Calculated properties

bare β-Mo2N(001), ordered monolayer of the carboxylic acid C9H18O2 (R-COOH → RCOO* + ½ H2, R = octyl), 5.54 molecules per nm², 1 per cell / rev-vdW-DF2 (remark: this kind of calculation missed its lab check; r2SCAN+rVV10's magnetism here may be an artefact) / monolayer thickness (top atom of the uncoated surface to top atom of the molecules, excluding H): 11.8 Å
low-cristobalite SiO<sub>2</sub>(101) (single-silanol coverage: 4.9 nm⁻²), band of the bend of OH bonded to Si (mixed with the C-C stretch of CH3 bonded to C; the lower in wavenumber of 2 such; 2 modes per cell) at the reacting site after the step O-SiMe3* + SiH2(NEt2)2 → O-SiH2(NEt2)* + SiMe3(NEt2) (earlier: SiMe3(NMe2) binds at O-H and loses NMe2 as HNMe2), cell area 1.6 nm² / r2SCAN+rVV10 (remark: such values missed their lab check in r2SCAN+rVV10; the product may have lower forms) / intensity-weighted centroid of the harmonic frequencies: 1029 1/cm / harmonic wavenumber with deuterium substituted for hydrogen: 821 1/cm
non-crystalline In–Ga–Zn oxide with [In]:[Ga]:[Zn] = 3:2:1, O atom (bonded to 1 In, 1 Ga and 1 Zn; 2.31 Å from the defect) at an O vacancy holding two H (charge +2; as one H on metal and a hydroxyl; the missing O was bonded to 2 In and 1 Ga; nearest metals In at 2.0 Å, In at 2.1 Å, Ga at 2.8 Å, Ga at 3.0 Å and Ga at 3.4 Å) / LAK on r2SCAN geometries (remark: such values missed their lab check; a learned potential made the glass; the sign means little, as η is near 1) / C_Q (e²qQ/h) of ¹⁷O: -4.69 MHz
single germanium adatom on a bare NiAl(110) surface / RPBE (remark: the same calculation in r2SCAN+rVV10 missed its lab check on barriers) / hopping diffusion barrier E<sub>hop</sub> along the lowest-barrier direction: 0.332 eV / second-lowest directional hopping barrier for surface diffusion: 0.510 eV
6-layer stack of BN in Ab Ca Ab Ca Ab Bc stacking, sites labeled bottom to top, uppercase for anions and lowercase for cations / optB86b-vdW (remark: not checked against measurements) / valence band maximum with respect to the top-surface vacuum level: -5.764 eV / conduction band minimum relative to the top vacuum level: -1.530 eV
Al<sub>2</sub>O<sub>3</sub>-on-GaN heterostructure with (0001) substrate orientation, Ga atom (bonded to 3 N at 1.85 to 1.87 Å; 2.4 Å from the defect's centre; 1.8 Å into the GaN from the interface at the N face (000-1) of GaN) at an N vacancy (charge +3; 0.9 Å into the GaN from the interface at the N face (000-1) of GaN) in a stack / PBEsol ΔSCF on HSE06 geometries (remark: atoms' shifts narrowly missed their lab check; one small model of the interface; the glass has partly ordered; a final state kept from drawing electrons into an empty level) / Ga 2p binding energy shift referenced to the average in the interior of defect-free GaN: 1.88 eV / initial-state component of the Ga 2p binding-energy shift, referenced to the average peak position inside the pristine GaN: 2.03 eV / core-hole relaxation part of the Ga 2p chemical shift with respect to the mean line inside the defect-free GaN: -0.15 eV
reaction Ru(CH2CHCHCH2)(PhEt)* → Ru(PhEt)* + CH2CHCHCH2* on Ru(10-11), PhEt: ethylbenzene / harmonic transition-state theory on rev-vdW-DF2 (remark: this method missed its lab check on barriers) / lg(k<sub>rev</sub>/s⁻¹) at 300 °C, site-normalised, unit coverages: 10.9
4H-SiC, complex formed by a vacant silicon site and a vanadium-on-silicon substitution, 4H polytype, charge -2, spin 1/2, on the hexagonal site of Si and the quasi-cubic site of Si, about C1 symmetry, nucleus: C with 3 Si at 1.79 to 1.81 Å, 3.31 Å from the atom with the most spin / DD-PBE0 on HSE06 geometries (remark: the ground state is unsure) / ¹³C Fermi contact term a: 60.2 MHz / dipolar part of the ¹³C hyperfine interaction, (A∥ − A<sub>iso</sub>)/2: 19.4 MHz / local spin population from Voronoi analysis: 0.213 electrons
BeTe (space group F-43m), (111) slab, 19.6 Å slab with stepped termination, surface cell a = 8.01 Å, b = 8.01 Å, γ = 60° / DFT-r2SCAN (remark: may depend on the slab's thickness; may be a surface state) / smaller of the 2 distinct ionization energies: 4.85 eV / ionisation potential, upper of its 2 distinct values: 5.12 eV
clean monoclinic WO<sub>3</sub>(001), ordered monolayer of the phosphonic acid C7H9O3P (R-PO(OH)2 → RPO3H* + H*, R = benzyl, H* on a surface anion), Γ = 3.69 molecules nm⁻², 2/cell / optB88-vdW on rev-vdW-DF2 geometries (remark: not checked against measurements; protons moved, so the layer isn't quite the equation's product) / SAM formation energy per molecule vs the unfunctionalized surface and gas-phase precursor (negative if exothermic): -2.64 eV
the gas-phase oxidative addition Ir(hfac)(CO)2 + HCl → IrH(hfac)Cl(CO)2, hfac: hexafluoroacetylacetonate / ωB97X-D3(BJ) / entropy change of the reaction at 298 K and 1 bar: -142.7 J/(mol K) / change in zero-point energy on reaction: 10.4 kJ/mol
clean c-TaN(100) with a distorted structure, Pt atom (bonded to 4 C, and to Ta of the surface) of intact adsorbed Pt(MeCp)Me3, adsorption density 0.65 nm⁻² / PBEsol ΔSCF on r2SCAN+rVV10 geometries (remark: its lab check passed, but had no case like this; the thin slab distorts; the surface is metastable, as it has a lower form; partly dissociated, with a bond stretched by over 18%; the slab is probably too thin, so it may be 0.4 eV off; its calibration, in a metal, may not carry over; less sure for a transition metal in a compound) / Pt 4f7/2 binding energy (referenced to the Fermi level, calibrated to one measured line): 72.74 eV
Ta(CH<sub>3</sub>)<sub>3</sub>Cl<sub>2</sub>* → Ta(CH<sub>3</sub>)<sub>3</sub>Cl* + Cl* on I-precovered, Si-terminated TaSi<sub>2</sub>(10-12) (6.5 I/nm²), surface cell area 1.53 nm² / rev-vdW-DF2 (remark: the saddle has no imaginary mode on a rigid slab; the surface itself rearranges; the layer rearranges into a higher form than its reference, and a lower one may exist; the search may have missed a lower arrangement of the layer; the saddle is mainly another motion than the bond's breaking) / Ta–Cl distance in the transition state, breaking bond: 2.66 Å / net atomic Bader charges summed over the adsorbate in the transition state: -0.11 e / ZPE(TS) − ZPE(reactant state): 0.04 eV
hydroxylated rutile-SnO<sub>2</sub>(110) carrying 4.7 terminal OH nm⁻² and 4.7 bridging OH nm⁻², reaction O-H* + O-Sn(tBu)(NMe2)2* → (O)2Sn(tBu)(NMe2)* + HNMe2 (later ligand exchange; following O-H* + Sn(tBu)(NMe2)3 → O-Sn(tBu)(NMe2)2* + HNMe2; the grafted Sn is bonded to one O of the surface), 1.29 nm² surface cell / rev-vdW-DF2//r2SCAN+rVV10 (remark: not checked against measurements; sensitive to the slab's thickness) / reaction energy with products at infinite separation: 0.34 eV / energy change of reaction to the separated products at the most favorable site identified: 0.12 eV / reaction energy to the adsorbed products, before desorption: -0.40 eV / desorption energy of the gaseous product: 0.74 eV
excess chlorine atom in a-Al<sub>60</sub>Ti<sub>40</sub>, ensemble average over cells, strongest binding site half occupied when equilibrated with ideal Cl<sub>2</sub> gas / PBEsol on rescaled r2SCAN geometries (remark: not checked against measurements; a site's energy may be too low, if the glass itself settled; a most stable site has a host atom moved to another place, and a lower one may have been missed; the glass itself settled at a site, which makes this unsure; a learned potential made the glass) / log10 gas pressure (bar, 25 °C): -20.6 / log10 gas pressure (bar, 100 °C): -14.6 / log10 gas pressure (bar, 400 °C): -4.1
the reactant complex of the gas-phase protolysis MoOCl4 + CH3C(O)OH → MoO(CH3C(O)O)Cl3 + HCl, singlet / ωB97M-V//ωB97X-D3(BJ) (remark: not checked against measurements) / H − H(separated reactants) at 298 K: -72.9 kJ/mol
solute Zn(OH)(H<sub>2</sub>O)<sub>2</sub>-OGa(OH)<sub>2</sub>(H<sub>2</sub>O) in liquid H2O, initial state, bond at the dash not yet attacked / B3LYP-D4/C-PCM / interatomic distance r(Zn-O) for the bond to the departing group: 2.011 Å
hydroxylated (001) face of monoclinic-phase HfO<sub>2</sub> bearing 7.6 bridging OH groups per square nanometer, Al atom (bonded to 3 Cl, and to O of the surface) of intact adsorbed AlCl3, adsorption density 0.95 nm⁻² / r2SCAN on r2SCAN+rVV10 geometries (remark: at best metastable, as a reacted form is lower) / Al Bader charge (ground state): 2.41 e / Bader charge of Al with the core hole (hole charge included): 2.66 e / extra electrons in the adsorbate's Bader volumes with the core hole relative to the ground state (overestimate of charge transfer): 0.21
V2N (space group P-31m), Ge on N's site, the lowest of the inequivalent sites / DFT-r2SCAN (remark: not checked against measurements) / dissolution energy of Ge with bulk Ge and N<sub>2</sub> as reference states: 6.37 eV
free-standing wz-AlN(0001) (bulk space group P6_3mc, thickness of 2 cation layers), 2×2 surface unit cell, area 33 Å², 3 F⁻ added to the positively charged face and an equal number of H⁺ to the negatively charged face / r2SCAN+rVV10 (remark: not checked against measurements) / mean cation–N bond length for 4-coordinate N on the negatively polarized surface: 1.93 Å / avg. N Bader charge (bound to 4 cations, negative polar face): -2.40 e
gadolinium-doped ZrO<sub>2</sub> in the polar Pca2_1 phase, Gd on 12.5% of cation sites with compensating V_O on 3.12% of O sites, coherent with the (001) plane of the polar phase at +2% biaxial strain, in its own most stable orientation, one SQS supercell (Zr<sub>28</sub>Gd<sub>4</sub>O<sub>62</sub>) / r2SCAN+rVV10 (remark: not checked against measurements; 4f levels left out) / theoretical band gap (counting any defect levels): 3.93 eV
oxidation of the In–P bond in the InP cluster model In(OH)<sub>2</sub>(H<sub>2</sub>O)-PH<sub>2</sub> by H<sub>2</sub>O<sub>2</sub> in aqueous solution, +1 explicit H2O, [etchant] = 1 M, multi-step oxidation mechanism / ωB97M-V/SMD//B3LYP-D4 (remark: this method missed its lab check; includes the metal's uptake of water; the metal may hold too few waters) / TS4 electronic energy relative to infinitely separated reactants (In-P bond scission): -337.6 kJ/mol / electronic energy of the post-reactive complex measured from the reactants at infinite separation: -368.9 kJ/mol
Cu3Al (space group Pmmn), free-standing 1.26 nm thick (100) film, with the a axis shorter than b, 6 atomic layers / RPBE on rescaled r2SCAN geometries (remark: not checked against measurements) / excess energy with respect to bulk at 0 K: 0.139 eV per atom / surface excess energy based on nominal area at 0 K: 1.11 J/m²
CF on S's site in free-standing monolayer 2H-WS2 / DFT-HSE06 (remark: such sites, shapes and spins missed their lab check) / net spin polarization N_↑ − N_↓ in the +1 charge state: 0.0 μ_B / net spin polarization N_↑ − N_↓ in the 0 charge state: 1 μ_B / net spin polarization N_↑ − N_↓ in the -1 charge state: 0.0 μ_B
Ge(110)-Cl surface, reaction Si2H6(g) + Cl* → SiH3* + SiH3Cl(g) (exchange with a surface group; the two bonds swap partners) at a surface Ge atom, 1.36 nm² surface cell / RPBE//r2SCAN+rVV10 (remark: not checked against measurements; includes the strain of a crowded layer) / reactant adsorption energy (negative if bound): 0.12 eV / reaction energy from separated reactants to separated products: -0.62 eV
wurtzite GaN, complex formed by a phosphorus-on-nitrogen substitution and a manganese-on-gallium substitution, minimum-energy configuration at every charge state / DFT-HSE06 (remark: not checked against measurements) / minimum principal component of the elastic dipole tensor for q = 0 (positive = expansive): 10.3 eV / middle principal value of the elastic dipole tensor P<sub>ij</sub> at q = 0 (positive = expands the crystal): 21.6 eV / largest eigenvalue of the defect force-dipole tensor at charge 0 (positive when the defect expands the lattice): 21.6 eV
amorphous Al<sub>2</sub>O<sub>3</sub> film on amorphous In<sub>3</sub>GaZn<sub>2</sub>O<sub>8</sub>, O atom (bonded to 1 Zn at 1.95 Å and 2 In at 2.07 Å; 5.7 Å from the defect's centre; 6.8 Å into the amorphous In3GaZn2O8 from the interface) at an O vacancy (charge 0; 6.8 Å into the amorphous In3GaZn2O8 from the interface) in a stack / HSE06 ΔSCF (remark: atoms' shifts narrowly missed their lab check; one small model of the interface; includes a wider rearrangement of the stack; atoms move off their sites) / O 1s core-level shift (CLS) referenced to the same atom in the defect-free cell: -0.22 eV
gaseous TiCl4(PH3), name: tetrachloro(phosphine)titanium / ωB97M-V//ωB97X-D3(BJ) (remark: not checked against measurements; unsure, as CCSD(T) disagrees) / adiabatic EA with the anion optimized to a complex of weakly interacting fragments: 3.12 eV / anion vertical detachment energy (anion consists of loosely bound fragments): 3.63 eV
amorphous In-Zn oxide (In:Zn = 1:1), Zn atom (bonded to 4 O; 3.84 Å from the defect) at interstitial H (charge +1; as a hydroxyl; nearest metals In at 2.6 Å, In at 2.7 Å, In at 2.7 Å, In at 2.8 Å and In at 2.9 Å) / DFT-r2SCAN (remark: such values missed their lab check; a learned potential made the glass) / ⁶⁷Zn quadrupole coupling constant (C_Q): 9.8 MHz / quadrupolar asymmetry parameter η<sub>Q</sub>: 0.42
lone Cu adatom on stepped Ag(111) at the B step (triangular microfacet) / transition-state theory on PBEsol with r2SCAN+rVV10's prefactor (remark: the same calculation in r2SCAN+rVV10 missed its lab check on barriers) / jump rate per path over the step edge to the lower terrace at 25 °C: 68000 s⁻¹ / jump rate per path over the step edge to the lower terrace at 100 °C: 2.2e+06 s⁻¹ / jump rate per path over the step edge to the lower terrace at 250 °C: 1.2e+08 s⁻¹ / jump rate per path over the step edge to the lower terrace at 400 °C: 1e+09 s⁻¹
the aqueous cleavage of the Si-Si bond of Si(SiH3)(SnH3)(OH)-SiH3 (a cluster model of SiGeSn) by HF2⁻, 3 further explicit waters, etchant at 1 mol/L, associative path / r2SCAN-D4/SMD//B3LYP-D4 (remark: this method missed its lab check; the change with temperature is unreliable) / log10(k<sub>Eyring</sub>/s⁻¹) per bond at 80 °C with 1 mol/L etchant: 0.8
cubic diamond (C), silicon–vacancy pair, charge +1, spin 1/2, about C2h symmetry, nucleus: C with 4 C at 1.54 to 1.56 Å, 2.49 Å from the atom with the most spin, mean of 2 alike / DFT-HSE06 / smallest-magnitude principal component of the carbon-13 HFC tensor: 4.50 MHz / ¹³C hyperfine tensor eigenvalue with the second-largest absolute value: 4.84 MHz / largest-magnitude principal component of the carbon-13 HFC tensor: 11.4 MHz / core polarisation term of the ¹³C isotropic HFCC: -2.25 MHz